DFT results

Formula	System	Functional	Remark	Work function [eV]
WMo3SeTe7	sheet, +1.5% biaxial strain in its plane	PBE	doubtful	3.8